hexagonal Au$_2$Al$_2$Sn [P6$_3$/mmc] | r2SCAN | mean atomic volume: 20 Å³/atom
orthorhombic Li$_2$BaI$_4$ [Cccm] | r2SCAN | mean atomic volume: 38 Å³/atom